Within AM05, AgGaTeSe (space group I2$_1$2$_1$2$_1$) is found to have an E$_f$ of -0.28 eV per atom.

Ti on the vanadium site ($\mathrm{Ti_{V}}$) (site 2 of 2) in V$_3$Mo$_8$ (space group C2/m) (1 in 9) was studied in SOGGA11 (remark: doubtful: it includes the strain energy of another functional's geometry), where its ΔE$_{sub}$ equals -0.07 eV.

Within r²SCAN, Mg substituting for Tl (site 1 of 2) in RbScTl2I6 (space group R3) (1 in 6) is found to have a total spin moment m$_s$ of the cell of 1 μB and a largest on-site spin moment of 0.561 μB.

A (110)-oriented surface of Sr$_2$AgBi (space group Fm$\bar{3}$m) (14.0 Å film) was studied in GGA-PBEsol (remark: doubtful), where its E$_{vac}$ − E$_F$ equals 2.97 eV.

Within GGA-PBEsol, Ta$_2$V$_3$Mo (space group R$\bar{3}$m) is found to have a density of states within about 0.4 eV of the Fermi energy of 0.764 states/eV per atom, an arithmetic mean of the Voigt and Reuss shear moduli of 81.36 GPa, an E$_{VRH}$ of 217.8 GPa, a highest Gamma-point phonon wavenumber of the calculated cell of 404.4 1/cm, an alloy formation enthalpy from the Fd$\bar{3}$m parent compounds TaV$_2$ and TaMo$_2$ of -85.50 meV per atom and a VRH Poisson's ratio of 0.339.

Within r²SCAN, Ti on the Hf site ($\mathrm{Ti_{Hf}}$) in Hf$_2$Ge (space group I4/mcm) (1 in 16) is found to have an a of 6.584 Å, a lattice parameter c of 5.266 Å, an average bond length at the dopant site (15 nearest neighbors) of 3.180 Å and a volume change per atom of -0.884 %.

The (100) surface of CoPTe (space group Pmn21) (3.6 Å film) was studied in r²SCAN, where its γ$_{surf}$ equals 0.89 J m⁻².

Within r2SCAN+D3(BJ), a (010)-oriented surface of Mg$_6$S$_5$Se (space group C2/m) (16.6 Å film) (remark: doubtful: it includes the strain energy of another functional's geometry) is found to have a γ$_{surf}$ of 1.28 J m⁻².

Within r²SCAN, a (010)-oriented surface of WRuCu$_2$Al$_6$ (space group Amm2) (6.4 Å film) (remark: doubtful) is found to have a density of states within about 0.2 eV of the Fermi energy of 0.411 states/eV per atom.

Within GGA-PBEsol, the (10-10) surface of HfMo2N3 (space group P6322) (13.0 Å film) (remark: doubtful: the differences between the cells may be largely numerical noise or rounding) is found to have an E$_{vac}$ − E$_F$ of 3.49 eV.

Within SevenNet-0 (machine-learned potential), Ti$_2$Co$_2$In (space group P4/mbm) is found to have an E$_f$ of -0.40 eV per atom.

Within HSE03, Sr$_2$TaNb$_4$O$_9$ (space group P4/mmm) is found to have a density of states within about 0.4 eV of the Fermi energy of 0.133 states/eV per atom.

Within rVV10, a substitutional zirconium impurity at the americium site in americium antimonide (space group R-3m) (substitution level 1/14) (remark: doubtful: it includes the strain energy of another functional's geometry) is found to have a ΔE$_{sub}$ of 0.19 eV.

Within r2SCAN+rVV10, ThFe$_2$Ge$_2$ (space group I4/mmm) is found to have a density of states within about 0.4 eV of the Fermi energy of 0.675 states/eV per atom.

Within r2SCAN+D3(BJ)-ATM, Sr$_4$BiTe$_2$Br (space group I4/mmm) is found to have a volume per atom of 36.9 Å³/atom.

A (100) film of HfRhSi (about 13 Å thick, with Nb for the outermost Hf) was studied in MS-PBEl, where its E$_{vac}$ − E$_F$ equals 3.40 eV.

Within r2SCAN+D3(BJ)-ATM, V substituting for Sn in BaCu2SnSe4 (space group Ama2) (1 in 4) is found to have a total spin moment m$_s$ of the cell of 1 μB and a largest on-site spin moment of 1.485 μB.

Within r²SCAN, Ag on the Mg site ($\mathrm{Ag_{Mg}}$) in Mg$_3$Y$_3$PtPd$_2$ (space group P31m) (1 in 9) is found to have an a of 7.367 Å, a lattice parameter c of 4.108 Å, an average bond length at the dopant site (12 nearest neighbors) of 3.100 Å and a volume change per atom of -0.565 %.

Cl on the Se site ($\mathrm{Cl_{Se}}$) (site 2 of 2) in Na$_2$PdSe$_2$ (space group Cmc2$_1$) (8.33% Cl) was studied in r²SCAN, where its total spin moment m$_s$ of the cell equals 1 μB and its largest on-site spin moment equals 0.254 μB.

Within MACE-MPA-0+D3(BJ) (machine-learned potential), AlSnO$_3$ (space group P$\bar{3}$1m) is found to have an E$_f$ of -2.30 eV per atom.

Within HSE, a neutral C interstitial defect ($\mathrm{C_{i}}$) in Sc$_4$PdGa$_3$ (space group Pmm2) (32-atom cell) is found to have a density of states within about 0.4 eV of the Fermi energy of 0.473 states/eV per atom.

Within GGA-PBEsol, a (010)-oriented surface of AuCuF$_6$ (space group P2$_1$/c) (11.0 Å film) is found to have a mean nearest-neighbour distance of 1.889 Å, a film thickness t from the outermost nuclear positions of 10.85 Å and a shortest interatomic distance of 1.730 Å.

Hf on the Ta site ($\mathrm{Hf_{Ta}}$) in 2H-tantalum disulfide (7.14% Hf) was studied in r2SCAN+rVV10 (remark: doubtful: the cells may differ in a second way, such as a distortion that only some of them made, so their differences needn't come from the stated change), where its density of states within about 0.4 eV of the Fermi energy equals 0.555 states/eV per atom.

Within MS0, In substituting for Bi in Ba3ScBi2O9 (space group P-3m1) (1 in 4) (remark: doubtful: the average over energy may be far from the value at the Fermi level itself, and can even change the other way) is found to have a density of states within about 0.4 eV of the Fermi energy of 0.165 states/eV per atom.

Within optPBE-vdW, a neutral Sr-site vacancy ($\mathrm{V_{Sr}}$) in SrAu$_4$Sb (space group F$\bar{4}$3m) (24-atom cell, from the pure elements) is found to have an E$_{form}$ of 3.50 eV.

Within HSE, the (10-10) surface of Pd5AgSn3 (space group P63/mcm) (13.7 Å film) is found to have a calculated band gap of 0.00 eV.

Ni$_6$CoCu$_2$In$_6$ (space group R$\bar{3}$) was studied in PET-OMat-S (machine-learned potential), where its incompressibility equals 106 GPa.

Cd on the Mg site ($\mathrm{Cd_{Mg}}$) in Mg$_6$Si$_2$N (space group Fm$\bar{3}$m) (1 in 48) was studied in r2SCAN+rVV10, where its ΔE$_{sub}$ equals 0.95 eV.

Ga on the Si site ($\mathrm{Ga_{Si}}$) in thortveitite-type indium disilicate (1 in 8) was studied in GGA-PBEsol, where its calculated largest energy gap near the Fermi level equals 2.552 eV and its calculated electronic gap between occupied and empty levels equals 0.061 eV.

Hg$_4$SrZn$_3$O$_8$ (space group R$\bar{3}$m) was studied in r2SCAN+D3(BJ), where its hole conductivity effective mass (directional harmonic mean) equals 1.252 m_e and its alloy formation enthalpy from the R$\bar{3}$m parent compounds HgZnO$_2$ and HgSrO$_2$ equals 61.37 meV per atom.

Al on the Ga site ($\mathrm{Al_{Ga}}$) (site 2 of 2) in ScGaN$_2$ (space group Cm) (1 in 8) was studied in HSE, where its calculated largest energy gap near the Fermi level equals 3.106 eV and its calculated electronic gap between occupied and empty levels equals 3.106 eV.

The (100) surface of SrRhCoSi2 (space group I-4m2) (6.0 Å film) was studied in LDA (VWN) (remark: doubtful), where its density of states within about 0.2 eV of the Fermi energy equals 0.617 states/eV per atom.